First-principles data

Q: What does PBEsol on rescaled r²SCAN geometries give for O bound to the B vacancy in TaB2 (tantalum diboride) (P6/mmm) (O next to 1 B, including the vacancy's formation, O taken from O2 gas, removed B referred to the pure element) (remark: not checked against measurements; the real crystal is probably full of vacancies, unlike this ideal one)?
A: The solution energy E_sol excluding zero-point energy is 0.62 eV and the impurity solution energy after r2SCAN zero-point correction is 0.67 eV.

Q: What does r²SCAN+rVV10 on r²SCAN geometries give for interstitial Sb in amorphous Al2O3 (charge +1, Fermi level at mid-gap, mean over cells' lowest sites) (remark: not checked against measurements; a learned potential made the glass)?
A: The solution energy relative to a free antimony atom is -0.28 eV.

Task: estimate the rev-vdW-DF2 on r²SCAN+rVV10 geometries result for one H2O molecule in a-MgAl2O4 (at one cell's lowest site, centred 2.02 Å from the nearest atom of the undisturbed glass, closest contact H to O 1.50 Å) (remark: not checked against measurements; a learned potential made the glass; bonds of the glass change; for the intact gas, which may also react with the glass).
Answer: solution energy E_sol (gas-phase reference, negative = bound) -1.18 eV

Task: estimate the RPBE on rescaled r²SCAN geometries result for P bound to the O vacancy in RuO2 (ruthenia) (P4_2/mnm) (P next to 3 O, host Ru displaced off the lattice sites, including the vacancy's formation, P taken from PH3 with release of H2, removed O referred to the pure element) (remark: not checked against measurements; run without spin, though r2SCAN would give the crystal moments).
Answer: solution energy E_sol excluding zero-point energy 1.86 eV and impurity solution energy after r2SCAN zero-point correction 1.74 eV

Q: What does PBEsol on r²SCAN geometries give for an extra W atom in porous organosilicate dielectric (SiCOH) with 2 CH3 : 3 Si (charge +2, Fermi level at mid-gap, mean over cells' lowest sites) (remark: not checked against measurements; the glass is a bond-switching model)?
A: The E_sol (ref. bulk W) is 7.68 eV and the solution energy relative to a free tungsten atom is -1.47 eV.

Task: estimate the RPBE on r²SCAN geometries result for Rh on Ti's site in Ti2N (P42/mnm) (remark: not checked against measurements).
Answer: defect formation energy of dissolved Rh, chemical potentials fixed by bulk Rh and bulk Ti 1.95 eV

Q: What does r²SCAN give for the Fe interstitial (Fe_i) in Hf (hafnium metal) (P6_3/mmc) (remark: not checked against measurements)?
A: The dissolution energy of Fe, referenced to bulk Fe is 2.09 eV.

Task: estimate the PBEsol on r²SCAN geometries result for Zn on V's site in V2N (P-31m) (rich limits set by the pure elements or spontaneous vacancies, ignoring other compounds) (remark: not checked against measurements).
Answer: heat of solution of bulk zinc at the V-rich limit 2.73 eV and heat of solution of bulk zinc at the N-rich limit 1.04 eV

Q: What does RPBE on r²SCAN geometries give for an Au atom occupying a Zr lattice site (Au_Zr) in ZrSi2 (zirconium disilicide) (Cmcm) (rich limits set by the pure elements or spontaneous vacancies, ignoring other compounds) (remark: not checked against measurements)?
A: The heat of solution of bulk gold at the Zr-rich limit is 3.57 eV and the heat of solution of bulk gold at the Si-rich limit is 1.91 eV.

Task: estimate the r²SCAN+rVV10 result for one H2 molecule in a-SnO2 (at one cell's lowest site, centred 2.7 Å from the nearest atom of the undisturbed glass, closest contact H to O 2.45 Å) (remark: not checked against measurements; a learned potential made the glass; for the intact gas, which may also react with the glass).
Answer: solution energy E_sol (gas-phase reference, negative = bound) -0.15 eV and ΔZPE of dissolution 0.09 eV

Task: estimate the DD-PBE0 on r²SCAN geometries result for interstitial Ge in amorphous AlN (charge +4, Fermi level at mid-gap, mean over cells' lowest sites) (remark: not checked against measurements; a learned potential made the glass).
Answer: solution energy relative to a free germanium atom 0.38 eV

Task: estimate the r²SCAN result for a Ni atom occupying a Sc lattice site (Ni_Sc) in AlSc (Pm-3m) (rich limits set by the pure elements or spontaneous vacancies, ignoring other compounds) (remark: not checked against measurements; may not be converged with the cell's size).
Answer: heat of solution of bulk nickel at the Sc-rich limit 0.40 eV and heat of solution of bulk nickel at the Al-rich limit -0.59 eV

Task: estimate the PBEsol on r²SCAN geometries result for a Nb atom occupying an Al lattice site (Nb_Al) in RhAl (rhodium aluminide) (Pm-3m) (remark: not checked against measurements).
Answer: defect formation energy of dissolved Nb, chemical potentials fixed by bulk Nb and bulk Al 2.15 eV

Q: What does optB86b-vdW on r²SCAN geometries give for an In atom occupying a C lattice site (In_C) in Ta2C (ditantalum carbide) (P-3m1) (remark: not checked against measurements)?
A: The In impurity formation energy, referenced to bulk In and diamond is 9.47 eV.

Q: What does r²SCAN give for interstitial Au in amorphous Mo2C (relaxed from the largest voids, mean over sites) (remark: not checked against measurements; a learned potential made the glass)?
A: The E_sol (ref. bulk Au) is 2.35 eV.

Task: estimate the optB86b-vdW on r²SCAN geometries result for an Ag atom occupying a Si lattice site (Ag_Si) in Ni2Si (dinickel silicide) (Pnma) (rich limits set by the pure elements or spontaneous vacancies, ignoring other compounds) (remark: not checked against measurements).
Answer: heat of solution of bulk silver at the Ni-rich limit 0.68 eV and heat of solution of bulk silver at the Si-rich limit 2.29 eV

Q: What does r²SCAN+rVV10 on r²SCAN geometries give for an additional iridium atom in an amorphous Si-rich SiN:H matrix with 13 atomic percent hydrogen (charge 0, mean over cells' lowest sites) (remark: not checked against measurements; the glass is a bond-switching model; an electronic state is unsure)?
A: The E_sol (ref. bulk Ir) is 0.29 eV and the solution energy relative to a free iridium atom is -7.29 eV.

Q: What does r²SCAN+rVV10 on rescaled r²SCAN geometries give for Cl bound to the C vacancy in AlTi2C (P6_3/mmc) (Cl next to 6 Ti, including the vacancy's formation, Cl taken from HCl with release of H2, removed C referred to the pure element) (remark: not checked against measurements)?
A: The solution energy E_sol excluding zero-point energy is 2.42 eV and the impurity solution energy after r2SCAN zero-point correction is 2.45 eV.

Q: What does RPBE on r²SCAN geometries give for a Pt atom occupying an Al lattice site (Pt_Al) in Al3Ru2 (I4/mmm) (the lowest of the inequivalent sites) (remark: not checked against measurements)?
A: The defect formation energy of dissolved Pt, chemical potentials fixed by bulk Pt and bulk Al is 1.32 eV.

Q: What does r²SCAN give for interstitial P in amorphous Ti38B25N37 (relaxed from the largest voids, mean over sites) (remark: not checked against measurements; a learned potential made the glass)?
A: The E_sol (ref. bulk P) is 0.64 eV.

Q: What does PBEsol on r²SCAN geometries give for a Be atom occupying a Si lattice site (Be_Si) in RuSi (ruthenium monosilicide) (Pm-3m) (remark: not checked against measurements; may not be converged with the cell's size)?
A: The defect formation energy of dissolved Be, chemical potentials fixed by bulk Be and bulk Si is -0.18 eV.

Q: What does PBEsol on rescaled r²SCAN geometries give for interstitial I in Mo (Im-3m) (most stable site, I next to 9 Mo, host Mo displaced off the lattice sites, I taken from HI with release of H2) (remark: not checked against measurements; the small cell strains the interstitial, raising its energy)?
A: The solution energy E_sol excluding zero-point energy is 10.38 eV and the impurity solution energy after r2SCAN zero-point correction is 10.41 eV.

Task: estimate the r²SCAN result for a Pt atom occupying an Ir lattice site (Pt_Ir) in IrSi (iridium monosilicide) (Pnma) (rich limits set by the pure elements or spontaneous vacancies, ignoring other compounds) (remark: not checked against measurements).
Answer: heat of solution of bulk platinum at the Ir-rich limit -0.28 eV and heat of solution of bulk platinum at the Si-rich limit -1.75 eV

Task: estimate the RPBE on rescaled r²SCAN geometries result for the P interstitial (P_i) in Pd (palladium) (Fm-3m) (most stable site, P next to 6 Pd, P taken from P2 gas) (remark: not checked against measurements; run without spin, though r2SCAN would give the crystal moments).
Answer: solution energy E_sol excluding zero-point energy -1.87 eV and impurity solution energy after r2SCAN zero-point correction -1.81 eV

Task: estimate the optB86b-vdW on r²SCAN geometries result for a Zr atom occupying a Nb lattice site (Zr_Nb) in Nb4N3 (I4/mmm) (the lowest of the inequivalent sites, rich limits set by the pure elements or spontaneous vacancies, ignoring other compounds) (remark: not checked against measurements).
Answer: heat of solution of bulk zirconium at the Nb-rich limit -1.11 eV and heat of solution of bulk zirconium at the N-rich limit -3.12 eV

Task: estimate the DD-PBE0 on r²SCAN geometries result for an extra Ni atom in fluorosilicate glass (SiOF) with 7% F (charge 0, mean over cells' lowest sites) (remark: not checked against measurements; the glass is a bond-switching model; an electronic state is unsure).
Answer: solution energy relative to a free nickel atom 0.69 eV

Task: estimate the r²SCAN result for the O interstitial (O_i) in V2AlC (vanadium aluminium carbide) (P6_3/mmc) (most stable site, O next to 3 Al and 2 V, O taken from H2O with release of H2) (remark: not checked against measurements).
Answer: solution energy E_sol excluding zero-point energy -0.85 eV and zero-point-corrected energy of solution ΔE_sol -1.06 eV

Q: What does RPBE on r²SCAN geometries give for Sc on V's site in VN (P-6m2) (rich limits set by the pure elements or spontaneous vacancies, ignoring other compounds) (remark: not checked against measurements)?
A: The heat of solution of bulk scandium at the V-rich limit is 1.07 eV and the heat of solution of bulk scandium at the N-rich limit is -0.87 eV.

Task: estimate the r²SCAN+rVV10 on r²SCAN geometries result for an extra Zn atom in amorphous GeO2 (charge +2, Fermi level at mid-gap, mean over cells' lowest sites) (remark: not checked against measurements; a learned potential made the glass).
Answer: E_sol (ref. bulk Zn) -0.87 eV and solution energy relative to a free zinc atom -2.56 eV

Q: What does r²SCAN give for a Nb atom occupying a Ta lattice site (Nb_Ta) in Ta5N6 (P6_3/mcm) (the lowest of the inequivalent sites) (remark: not checked against measurements; the ideal crystal is unstable in this method)?
A: The defect formation energy of dissolved Nb, chemical potentials fixed by bulk Nb and bulk Ta is -0.09 eV.

Q: What does optB86b-vdW on r²SCAN geometries give for an In atom occupying a Co lattice site (In_Co) in CoSi2 (cobalt disilicide) (Fm-3m) (remark: not checked against measurements)?
A: The defect formation energy of dissolved In, chemical potentials fixed by bulk In and bulk Co is 4.12 eV.

Task: estimate the RPBE on r²SCAN geometries result for Ir on B's site in TiB2 (P6/mmm) (remark: not checked against measurements; may not be converged with the cell's size).
Answer: defect formation energy of dissolved Ir, chemical potentials fixed by bulk Ir and bulk B 6.07 eV